Computed values

Formula; Space group; System; Theory; Result
chalcopyrite MgGeAs₂; -; under 0.5 GPa; PET-OMAD-S (machine-learned potential); atomic volume 24 Å³/atom
InHgGaF₆; P312; -; PET-MAD-S 1.6 (machine-learned potential); frequency of the lowest Γ-point optical mode (negative values denote imaginary frequencies) 27.98 1/cm
scheelite-type CaMoO₄; -; biaxially strained by +2% in the (001) plane; PBEsol; "strain energy E_s 4.544 meV atom⁻¹; half-trace of the in-plane stress tensor (compression negative) 2.983 GPa"
Cs₂TlRhCl₆; Fm3̄m; -; PET-OMAD-S+D3(BJ) (machine-learned potential); formation energy from the elements -1.4 eV per atom
Pb₂CdBr₆; P3̄1m; -; r2SCAN+rVV10; calculated energy band gap 3.2 eV
CO2-III; Cmce; +2.25% biaxial strain in the (010) plane; rVV10; frequency of the lowest Γ-point optical mode (negative values denote imaginary frequencies) 46.59 1/cm
Mg₂MnSe₃; Imm2; under 2 GPa; PBEsol; net magnetic moment μ 0.8 Bohr magnetons per atom
Ti₂Ta₂Nb₂C₃; C2/m; -; r2SCAN; "unit cell dimension a 10.90 Å; length of lattice vector b 3.130 Å; unit cell dimension c 7.517 Å; D_calc 9.153 g/cm3; mean distance to the closest neighbouring atom 2.146 Å; ∠(a, c) of the conventional cell 106.1 degrees"